Computed values

| Formula | Case | Theory | Single-atom (Einstein) wavenumber (stiffest axis, with all other atoms held) [cm-1] | Single-atom (Einstein) wavenumber (middle axis, with all other atoms held) [cm-1] | Single-atom (Einstein) wavenumber (softest axis, with all other atoms held) [cm-1] |
|---|---|---|---|---|---|
| 4H-SiC | complex formed by antisite C on the Si sublattice and antisite C on the Si sublattice, 4H polytype, charge +1, C1 symmetry, atom: the defect's C with the longer distance to its nearest C, with 4 C as neighbours | r2SCAN | 779 | 694 | 635 |